NaPbBi2 in No. 35 by r2SCAN meta-GGA => volume 30.8 Å³ per atom
Mn2FeGaN in No. 12, (11-2) surface by r2SCAN meta-GGA => surface energy 1.67 J/m²
Ba4SnS5 in R-3m by G₀W₀@r²SCAN => theoretical band gap by G0W0 2.39 eV
Ca4Bi2O in I4/mmm by r²SCAN+rVV10 => theoretical band gap 1.16 eV
Mg2Si2AsP3 in C2 by r2SCAN meta-GGA => shear modulus 36 GPa, Young's modulus 94 GPa
ZrGa2 in No. 65, (010) surface by RPBE => adsorption energy of whole N2 in RPBE -0.43 eV
Sr7Al12TaO24Se2 in No. 1 by r2SCAN meta-GGA (remark: the magnetic order is undecided) => largest atomic moment 0.34 μB, magnetisation 0.01 T, lead of parallel spins over the best other order 0.0 meV per magnetic atom
CoPd3Si8 in Pm-3m, (100) surface, no spin by GGA-PBEsol => surface energy 1.18 J/m²
Y2MoO5 in Pnma by HSE06 hybrid DFT => formation energy -2.99 eV per atom
BiSb7F40 in No. 2, (001) surface by r²SCAN+rVV10 => surface energy 0.14 J/m²
Zr4Mo7O28(SO4) in No. 1 by r²SCANh => formation energy -2.42 eV per atom
Cd4ZnTe5 in No. 82 by r2SCAN meta-GGA => volume 33.7 Å³ per atom